Within rev-vdW-DF2, the transition state for diffusion of B into the ferromagnetic Ni(100) surface (1.8 B/nm², most stable surface site ↔ most stable subsurface site within the top 2.15 Å) is found to have a frequency ν of the softer of the two B vibrations perpendicular to the diffusion path, host held fixed of 511 1/cm and an upper transverse-mode frequency of boron in the rigid-lattice approximation of 697 1/cm.